* a-InZnO (In:Zn = 2:1), O atom (neighbours Zn at 2.16 Å (which has 5 O), In at 2.27 Å (6 O), In at 2.28 Å (5 O), In at 2.28 Å (5 O), In at 2.34 Å (5 O); 2.38 Å from the defect) at an O vacancy holding one H (charge +1; as H on metal; the missing O was bonded to 3 In; nearest metals In at 2.0 Å, In at 2.3 Å, In at 2.4 Å, In at 3.1 Å and In at 3.2 Å): LAK ΔSCF on r2SCAN geometries (remark: not checked against measurements; a learned potential made the glass; the structure isn't a minimum in HSE06; without the cell's charged background, about 0.2 eV higher per unit of positive charge) O 1s core-level binding energy shift relative to the O average in the defect-free film 0.36 eV
* a-Al₂O₃ on a-SiO₂, O atom (bonded to 1 H at 0.98 Å and 2 Al at 1.80 to 1.81 Å; bonded to the added H; 0.5 Å into the amorphous SiO2 from the interface) at interstitial H (charge +1; 1.5 Å into the amorphous SiO2 from the interface) in a stack: HSE06 ΔSCF (remark: atoms' shifts narrowly missed their lab check; one small model of the interface; includes a wider rearrangement of the stack; includes this model's interface dipole) O 1s XPS peak shift toward higher binding energy from the average position inside the amorphous Al₂O₃ before the defect is introduced 2.69 eV
* amorphous In-Ga-Zn oxide (In:Ga:Zn = 5:1:3), O atom (neighbours Zn at 1.92 Å (which has 4 O), Zn at 1.97 Å (4 O), Zn at 2.00 Å (4 O), In at 2.32 Å (6 O)), defect-free, quenched sample 5: LAK ΔSCF on r2SCAN geometries (remark: not checked against measurements; a learned potential made the glass) O 1s core-level binding energy shift relative to the O average in the defect-free film -0.08 eV
* bare GaAs(110) surface, O atom (bonded to C and Si; one of 2 alike) of intact adsorbed Si(OEt)4, 0.74 nm⁻² coverage: HSE06 ΔSCF on r2SCAN+rVV10 geometries (remark: not checked against measurements) O 1s core-electron binding energy shift (ΔCEBE) relative to O bonded to C and Si in the free TEOS molecule 0.27 eV
* TiN(001)/a-ZrO₂/TiN(001) MIM structure with 5.2 added oxygen atoms per nm², added O atom (bonded to 5 Ti at 2.00 to 2.31 Å; in the electrode's outer plane) at O on N's site (in the electrode's outer plane) in a stack: PBEsol ΔSCF on r2SCAN geometries (remark: atoms' shifts narrowly missed their lab check; one small model of the interface; the shift's zero is unsure by a few tenths of an eV) O 1s binding energy shift with respect to the average in defect-free amorphous ZrO₂ at 3–5.5 Å from the metal 0.40 eV, initial-state O 1s binding-energy shift with respect to the mean peak position 3–5.5 Å from the metal in amorphous ZrO₂ without the defect 1.06 eV, final-state contribution to the O 1s core-level shift relative to the average line 3 to 5.5 Å from the metal in defect-free amorphous ZrO₂ -0.66 eV
* amorphous InGaZnO4 (cooled at 3 K/ps), O atom (of a hydroxyl; neighbours Ga at 1.89 Å (which has 4 O), Zn at 2.03 Å (4 O), Zn at 2.13 Å (5 O); H at 1.018 Å; 1.02 Å from the defect) at interstitial H (charge +1; as a hydroxyl; nearest metals Ga at 2.2 Å, Zn at 2.4 Å, Zn at 2.4 Å, Zn at 2.5 Å and In at 2.7 Å): r2SCAN ΔSCF (remark: a learned potential made the glass; without the cell's charged background, about 0.2 eV higher per unit of positive charge) O 1s core-level binding energy shift relative to the O average in the defect-free film 1.03 eV
* non-crystalline In–Ga–Zn oxide with [In]:[Ga]:[Zn] = 1:3:6, O atom (neighbours Zn at 2.04 Å (which has 4 O), Ga at 2.07 Å (5 O), In at 2.17 Å (5 O), In at 2.24 Å (6 O)), quenched, defect-free, sample ID 6: LAK ΔSCF on r2SCAN geometries (remark: not checked against measurements; a learned potential made the glass) O 1s core-level binding energy shift relative to the O average in the defect-free film -0.27 eV
* monoclinic HfO₂ [P2₁/c], complex of the hydrogen interstitial and substitutional niobium on the hafnium site (Hᵢ–Nb_{Hf}), charge 0, atom: O with 1 Nb at 1.96 Å and 2 Hf at 2.09 to 2.18 Å, 2.0 Å from the defect: PBEsol ΔSCF on r2SCAN geometries (remark: such values missed their lab check) ΔE_B(O 1s) relative to the same site in the perfect lattice 0.28 eV, O 1s XPS chemical shift vs. the mean of all oxygen sites in the defect-free crystal 0.04 eV
* pristine hexagonal La₂O₃(0001), surface O atom (bonded to H and 3 La; 0.5 Å above the adsorbate-free surface's top heavy atom) beside reacted HF (split into F (on La) and H (on O)), 0.83 nm⁻² coverage: r2SCAN ΔSCF on r2SCAN+rVV10 geometries (remark: its lab check passed, but had no case like this; the substrate's O line converged slowly; other products may be lower; a little less sure, as it converged slowly) ΔE_B(O 1s) relative to the substrate line 2.73 eV, final-state contribution to the O 1s core-level shift relative to the substrate peak 1.41 eV
* amorphous In-Ga oxide (In:Ga = 1:5), O atom (neighbours Ga at 1.88 Å (which has 3 O), Ga at 1.91 Å (5 O), In at 2.03 Å (6 O); 3.67 Å from the defect) at an O vacancy holding one H (charge -1; as H on metal; the missing O was bonded to 3 Ga; nearest metals Ga at 1.4 Å, Ga at 1.9 Å, Ga at 2.0 Å, Ga at 3.2 Å and Ga at 3.5 Å): LAK ΔSCF on r2SCAN geometries (remark: not checked against measurements; a learned potential made the glass; metals trap two of the electrons, and in HSE06 such forms are almost never as stable as charge +1; without the cell's charged background, about 0.2 eV higher per unit of positive charge) O 1s core-level binding energy shift relative to the O average in the defect-free film -0.52 eV
* bare TiN(100), O atom (in C3H7O; bonded to C, and to Ti of the surface) of the adsorbed product of the step Ti(OiPr)4 → Ti(OiPr)3* + OiPr*, coverage 0.86 per nm²: r2SCAN ΔSCF on r2SCAN+rVV10 geometries (remark: not checked against measurements; not fully relaxed in its magnetic state; the product may have lower forms; the hole is probably overscreened in this small cell) core-level O 1s binding-energy shift (relative to O bonded to C and Ti in gaseous Ti(OiPr)4, after adding the adsorbate-free surface's work function) -2.30 eV, final-state (screening) part of the O 1s shift (relative to O bonded to C and Ti in gaseous Ti(OiPr)4, after adding the adsorbate-free surface's work function) -1.79 eV
* amorphous In-Ga-Zn oxide (In:Ga:Zn = 2:1:3), O atom (neighbours Ga at 1.83 Å (which has 4 O), Zn at 1.91 Å (4 O), In at 2.08 Å (5 O)), defect-free, quenched sample 3: LAK ΔSCF on r2SCAN geometries (remark: not checked against measurements; a learned potential made the glass) O 1s core-level binding energy shift relative to the O average in the defect-free film 0.00 eV
* non-crystalline In–Ga–Zn oxide with [In]:[Ga]:[Zn] = 1:1:2, O atom (neighbours Ga at 1.86 Å (which has 4 O), Zn at 1.97 Å (4 O), Zn at 2.10 Å (4 O), In at 2.39 Å (6 O)), quenched, defect-free, sample ID 7: HSE06 ΔSCF on r2SCAN geometries (remark: not checked against measurements; a learned potential made the glass) O 1s core-level binding energy shift relative to the O average in the defect-free film 0.46 eV
* pristine CoSi₂(111) terminated by a complete Si–Co–Si triple layer, O atom (in O3Ru; bonded to Ru, and to Si of the surface; O-Ru 2.01 Å, O-surface Si 1.62 Å) of reacted RuO4 (split into O3Ru (on Co and Si) and O (on Co and Si)), 0.91 nm⁻² coverage: RPBE ΔSCF on r2SCAN+rVV10 geometries (remark: not checked against measurements; other products may be lower) ΔBE(O 1s) vs. O bonded to Ru in RuO₄(g) (adsorbate-free surface work function Φ added) -4.74 eV
* a-GaZnO (Ga:Zn = 1:5), O atom (neighbours Zn at 1.92 Å (which has 4 O), Ga at 1.96 Å (5 O), Zn at 2.05 Å (4 O), Zn at 2.11 Å (4 O)), quenched, defect-free, sample ID 6: r2SCAN ΔSCF (remark: not checked against measurements; a learned potential made the glass) O 1s core-level binding energy shift relative to the O average in the defect-free film 0.07 eV
* hydroxylated α-Al₂O₃(0001) surface with 15.3 bridging OH groups per nm², O atom (in AlHO; bonded to H and Al) of the adsorbed product of the step (O)2AlMe* + H2O → (O)2Al(OH)* + CH4 (earlier: AlMe3 monomer binds at O-H and loses Me as CH4, then the grafted group loses Me as CH4 to another O-H), 0.73 nm⁻² coverage: PBEsol ΔSCF on r2SCAN+rVV10 geometries (remark: not checked against measurements; the product may have lower forms) O 1s binding energy shift relative to O bonded to 2 H in gas-phase H₂O -4.12 eV
* α-cristobalite SiO₂(101) slab terminated by 2.4 Me3SiO and 2.4 OH groups per nm² of surface, O atom (in COS; bonded to C, and to Si of the surface; accepting an H bond from O) of reacted COS (turned into C2H3OS (with CH3 from the slab, on Si)), 0.61 nm⁻² coverage: PBEsol ΔSCF on r2SCAN+rVV10 geometries (remark: not checked against measurements; one of several forms of this termination; other products may be lower) O 1s binding energy shift relative to O bonded to C in gas-phase COS -2.56 eV
* Al₂SiO₅/GaN(0001) interface, O atom (bonded to 1 Si at 1.62 Å and 2 Al at 1.81 to 2.09 Å; 3.1 Å from the defect's centre; 3.1 Å into the amorphous Al2SiO5 from the interface at the Ga face (0001) of GaN) at a Ga dangling bond (backed by three N) with added OH (charge 0; 0.2 Å into the amorphous Al2SiO5 from the interface at the Ga face (0001) of GaN) in a stack: HSE06 ΔSCF (remark: atoms' shifts narrowly missed their lab check; one small model of the interface) O 1s XPS peak shift toward higher binding energy from the average position inside the amorphous Al₂SiO₅ before the defect is introduced -0.06 eV
* bare Mo(110), O atom (bonded to C and Hf) of intact adsorbed Hf(OiPr)4, coverage 0.65 per nm²: PBEsol ΔSCF on r2SCAN+rVV10 geometries (remark: not checked against measurements; a charge-transfer final state, so the main line may lie higher) core-level O 1s binding-energy shift (relative to O bonded to C and Hf in gaseous Hf(OiPr)4, after adding the adsorbate-free surface's work function) -0.31 eV
* a-InZnO (In:Zn = 1:2), O atom (neighbours Zn at 1.93 Å (which has 4 O), In at 2.06 Å (5 O), In at 2.14 Å (6 O); 3.21 Å from the defect) at an O vacancy holding one H (charge +1; as H on metal; the missing O was bonded to 3 Zn; nearest metals Zn at 1.7 Å, Zn at 1.8 Å, Zn at 2.7 Å, Zn at 2.9 Å and Zn at 3.2 Å): HSE06 ΔSCF on r2SCAN geometries (remark: not checked against measurements; a learned potential made the glass; without the cell's charged background, about 0.2 eV higher per unit of positive charge) O 1s core-level binding energy shift relative to the O average in the defect-free film -0.91 eV
* OH-terminated amorphous Ta₂O₅ (4.7 OH nm⁻²), O atom (bonded to Mo) of intact adsorbed MoO2Cl2, 0.79 nm⁻² coverage: HSE06 ΔSCF on r2SCAN+rVV10 geometries (remark: not checked against measurements; one small patch, and a learned potential made the glass; the surface is metastable, as it has a lower form) O 1s binding energy shift relative to O bonded to Mo in gas-phase MoO₂Cl₂ -2.14 eV
* Al₂O₃/GaN(0001) interface, O atom (bonded to 3 Al at 1.75 to 1.82 Å; 2.6 Å from the defect's centre; 3.3 Å into the amorphous Al2O3 from the interface at the N face (000-1) of GaN) at interstitial H (charge -1; 3.2 Å into the amorphous Al2O3 from the interface at the N face (000-1) of GaN) in a stack: PBEsol ΔSCF on HSE06 geometries (remark: atoms' shifts narrowly missed their lab check; one small model of the interface; the glass has partly ordered; includes a wider rearrangement of the stack) ΔBE (O 1s, same atom, with defect minus without) -0.59 eV, initial-state component of the O 1s CLS vs. the same atom in the defect-free cell -0.51 eV, screening part of the defect-induced O 1s core-level shift (same atom, with vs. without the defect) -0.08 eV
* SiO2 on Si(110), added O atom (bonded to 1 H at 0.96 Å and 1 Si at 1.63 Å with an angle of 113°; 1.9 Å into the amorphous SiO2 from the interface) at a Si dangling bond (backed by two O and one Si) with added OH (charge 0; 1.6 Å into the amorphous SiO2 from the interface) in a stack: r2SCAN ΔSCF on HSE06 geometries (remark: atoms' shifts narrowly missed their lab check; one small model of the interface) O 1s XPS peak shift toward higher binding energy from the average position inside the amorphous SiO₂ before the defect is introduced -0.56 eV
* non-crystalline In–Ga–Zn oxide with [In]:[Ga]:[Zn] = 10:1:1, O atom (neighbours Zn at 2.06 Å (which has 5 O), In at 2.10 Å (5 O), In at 2.17 Å (6 O), In at 2.19 Å (6 O)), quenched, defect-free, sample ID 5: r2SCAN ΔSCF (remark: not checked against measurements; a learned potential made the glass) O 1s core-level binding energy shift relative to the O average in the defect-free film -0.07 eV
* a-InZnO (In:Zn = 1:5), O atom (neighbours Zn at 1.94 Å (which has 4 O), Zn at 1.94 Å (4 O), In at 2.06 Å (5 O)), quenched, defect-free, sample ID 6: r2SCAN ΔSCF (remark: not checked against measurements; a learned potential made the glass) O 1s core-level binding energy shift relative to the O average in the defect-free film -0.20 eV
* a-InGaO (In:Ga = 3:1), O atom (neighbours Ga at 1.88 Å (which has 4 O), In at 2.09 Å (5 O), In at 2.15 Å (5 O); 2.45 Å from the defect) at an O vacancy holding one H (charge +1; as H on metal; the missing O was bonded to 3 In and 1 Ga; nearest metals Ga at 1.8 Å, In at 2.2 Å, In at 2.3 Å, In at 2.8 Å and Ga at 3.4 Å): HSE06 ΔSCF on r2SCAN geometries (remark: not checked against measurements; a learned potential made the glass; without the cell's charged background, about 0.2 eV higher per unit of positive charge) O 1s core-level binding energy shift relative to the O average in the defect-free film 0.58 eV
* sinoite (Si₂N₂O), complex of the hydrogen interstitial and the oxygen vacancy (Hᵢ–V_{O}), charge +1, atom: O with 2 Si at 1.62 Å, 3.2 Å from the defect: r2SCAN ΔSCF (remark: such values missed their lab check; the H fills the vacancy) O 1s XPS chemical shift relative to the defect-free host 0.66 eV, initial-state O 1s binding-energy shift with respect to the pristine crystal 0.66 eV, final-state relaxation contribution to the O 1s BE shift from the perfect-lattice value 0.00 eV
* amorphous Al2O3 on amorphous InGa3Zn2O8, O atom (bonded to 1 Al at 1.77 Å, 1 Ga at 1.88 Å and 1 Zn at 1.99 Å; bonded to the added Al; 1.5 Å into the amorphous InGa3Zn2O8 from the interface) at Al on Ga's site (charge 0; 2.1 Å into the amorphous InGa3Zn2O8 from the interface) in a stack: r2SCAN ΔSCF on HSE06 geometries (remark: atoms' shifts narrowly missed their lab check; one small model of the interface) ΔBE (O 1s, same atom, with defect minus without) 0.02 eV
* HfO₂-covered Si(001), O atom (bonded to 2 Si at 1.72 to 1.77 Å and 1 Hf at 2.49 Å; 2.3 Å from the defect's centre; 0.6 Å into the amorphous HfO2 from the interface) at an O vacancy (charge 0; 1.0 Å into the amorphous HfO2 from the interface) in a stack: HSE06 ΔSCF (remark: atoms' shifts narrowly missed their lab check; one small model of the interface) O 1s XPS peak shift toward higher binding energy from the average position inside the amorphous HfO₂ before the defect is introduced 1.25 eV
* a-GaZnO (Ga:Zn = 5:1), O atom (neighbours Ga at 1.82 Å (which has 4 O), Ga at 1.84 Å (5 O), Ga at 2.31 Å (5 O); 3.41 Å from the defect) at an O vacancy holding one H (charge +1; as H on metal; the missing O was bonded to 3 Ga; nearest metals Ga at 1.6 Å, Ga at 1.9 Å, Ga at 2.3 Å, Ga at 3.2 Å and Ga at 3.6 Å): r2SCAN ΔSCF (remark: not checked against measurements; a learned potential made the glass; includes a lasting rearrangement of the glass; without the cell's charged background, about 0.2 eV higher per unit of positive charge) O 1s core-level binding energy shift relative to the O average in the defect-free film -0.68 eV
* amorphous Al2O3 on amorphous InGaZnO4, O atom (bonded to 1 Ga at 1.83 Å, 1 Al at 1.84 Å and 1 Cu at 1.91 Å; bonded to the added Cu; 0.7 Å into the amorphous InGaZnO4 from the interface) at Cu on Ga's site with added H (charge 0; spin moment 1 μB; 1.5 Å into the amorphous InGaZnO4 from the interface) in a stack: HSE06 ΔSCF (remark: atoms' shifts narrowly missed their lab check; one small model of the interface; the mean of any spin-split line; includes a wider rearrangement of the stack) ΔBE (O 1s, same atom, with defect minus without) 0.53 eV
* amorphous Ga-Zn oxide (Ga:Zn = 1:2), O atom (of a hydroxyl; neighbours Zn at 1.97 Å (which has 4 O), Zn at 2.07 Å (4 O), Zn at 2.08 Å (4 O); H at 0.973 Å; 0.97 Å from the defect) at interstitial H (charge +1; as a hydroxyl; nearest metals Zn at 2.5 Å, Zn at 2.5 Å, Zn at 2.5 Å, Zn at 2.8 Å and Zn at 2.8 Å): LAK ΔSCF on r2SCAN geometries (remark: a learned potential made the glass; without the cell's charged background, about 0.2 eV higher per unit of positive charge) O 1s core-level binding energy shift relative to the O average in the defect-free film 2.43 eV